Formula	Theory	d_TS(ad–Al), shortest, lowest-barrier hop [Å]	Vertical distance above the clean surface's outermost atom at the saddle of the minimum-barrier hop [Å]	Unsigned Hirshfeld spin moment of the adatom in the transition state for the easiest hop [μB]
S_1 on Al(100)	r²SCAN+rVV10	2.24	1.68	0.00